Within DD-PBE0 on HSE06 geometries, a La-for-Hf substitution complexed with a Sn-for-Hf substitution in monoclinic HfO2 (charge 0, spin 1/2, about C1 symmetry, nucleus: Sn with 6 O at 2.00 to 2.13 Å, part of the defect, 2.79 Å from the atom with the most spin) (remark: the isotropic part lacks core polarization) is found to have a ¹¹⁹Sn isotropic hyperfine parameter of 73.5 MHz and an anisotropic ¹¹⁹Sn hyperfine coupling constant b (A∥ = a + 2b) of 3.75 MHz. Within r²SCAN, an extra Sn atom in organosilicate glass (SiCOH) with one methyl group to each Si (charge 0, mean over cells' lowest sites) (remark: this method missed its lab check; the glass is a bond-switching model) is found to have a dNN of Sn of 1.79 angstrom. the reaction Ta(NH3)I* → Ta(NH2)(HI)* on N-terminated ε-TaN(10-11) was studied in r2SCAN+rVV10//rev-vdW-DF2 (remark: this method puts whole depositions too far uphill), where its ΔrE for separately adsorbed species equals 1.33 eV. Within PW6B95-D3(BJ)//ωB97X-D3(BJ), the gas-phase protolysis Ga(CH3)2F + HF → Ga(CH3)F2 + CH4 (remark: the same calculation in ωB97M-V missed its lab check on activation energies) is found to have an activation enthalpy at 298 K relative to the separated reactants on the singlet surface of 28.1 kJ/mol. the reaction NiCp(NO)* → Ni(Cp)* + NO* on Al-terminated NiAl(100) was studied in harmonic transition-state theory on rev-vdW-DF2 (remark: this method missed its lab check on barriers; an adsorbate's ring lies on the surface, and has nearly left its metal; it probably has a faster way to split; no saddle, as the path falls straight to the products), where its log10 of the forward rate coefficient in s⁻¹ at 200 °C equals 13.0, its log10 of the forward rate coefficient in s⁻¹ at 300 °C equals 12.9 and its log10 of the forward rate coefficient in s⁻¹ at 400 °C equals 12.9. A surface O atom (bonded to H and 2 La; accepting an H bond from O; level with the adsorbate-free surface's top heavy atom) beside the adsorbed product of the step O-H* + O-AlEt2* → (O)2AlEt* + C2H6 (earlier: AlEt3 monomer binds at O-H and loses Et as C2H6) on hexagonal La2O3(0001) hydroxylated to 10.0 OH groups/nm² (coverage 0.83 per nm²) was studied in r2SCAN on r2SCAN+rVV10 geometries (remark: one of several forms of this termination; the surface is metastable, as it has a lower form; the product may have lower forms; a little less sure, as it converged slowly), where its QTAIM charge of O in the presence of the core hole, including the hole's charge equals -0.83 e. Within rev-vdW-DF2 + harmonic transition-state theory, migration of the F atom deeper into Ir at its (111) surface (the most weakly bound atom of an adsorbed layer of 10.3 F atoms/nm² (6 per cell), with the others left on the surface, from its most stable site on the surface to that 2.15 to 4.3 Å deep) (remark: not checked against measurements; rough, as the saddle is mainly a motion of other atoms; the saddle leads to a state with a displaced host atom) is found to have a log₁₀ rate constant (s⁻¹) at 200 °C of -53.7, a log₁₀ rate constant (s⁻¹) at 300 °C of -42.2 and a log₁₀ rate constant (s⁻¹) at 400 °C of -34.0. Within ωB97X-D3(BJ), the protonolysis reaction Al(C2H5)(OH)2(g) + H2O(g) → Al(OH)3(g) + C2H6(g) is found to have an entropy of reaction at 298 K and 1 bar of -13.8 J/(mol K) and a reaction zero-point energy change ΔE_ZPE of 6.5 kJ/mol. Within GGA-PBEsol, Rh randomly substituted for Mo in Mo (#229) (12.0 per 100 lattice sites) is found to have a typical dNN(Rh–Rh) of 2.84 angstrom, a typical shortest Rh–Mo distance for each Rh atom of 2.66 angstrom and a typical dNN(Mo–Mo) of 2.64 angstrom. One impact of a neutral 15 eV Ar atom on (100)-oriented Si slab with a 2×1 reconstruction and every dimer atom singly terminated by H (incident along the normal, aimed at a point 0.1 Å from the middle of the widest gap between the top atoms, on a line that passes 1.91 Å from Si 1.2 Å below the top and 0.15 Å from Si 2.5 Å below the top, slab at 0 K, depths below the host's highest atom, negative above it) was studied in r2SCAN molecular dynamics (remark: one trajectory, not a mean), where its Ek(projectile) at t = 1.3 fs equals 15.02 eV, its Ek(projectile) at t = 8.9 fs equals 14.98 eV, its Ek(projectile) at t = 16.6 fs equals 14.83 eV, its Ek(projectile) at t = 24.3 fs equals 14.26 eV, its Ek(projectile) at t = 32.3 fs equals 12.27 eV and its Ek(projectile) at t = 41.5 fs equals 7.30 eV. Within r²SCAN, an O atom (bonded to 4 Zn; 3.41 Å from the defect) at an O vacancy (charge 0; the missing O was bonded to 2 In and 1 Zn; nearest metals In at 1.7 Å, In at 2.2 Å, Zn at 2.4 Å, In at 3.0 Å and In at 3.1 Å) in amorphous In-Ga-Zn oxide (In:Ga:Zn = 2:1:3) (remark: not checked against measurements; a learned potential made the glass; with the core hole its sign may differ) is found to have an initial-state contribution to the O 1s binding energy shift from the average over O atoms in the defect-free film of -0.39 eV and an initial-state oxygen 1s core-electron binding energy minus that of the same atom without the defect of 0.12 eV. GdScO3 perovskite ((110) film at +2% biaxial strain, space group Pnma) was studied in GGA-PBEsol (remark: not checked against measurements), where its strain energy with respect to the stress-free structure equals 11.9 meV per formula unit and its average in-plane stress σ_avg (> 0 for tension) equals 1.5 GPa.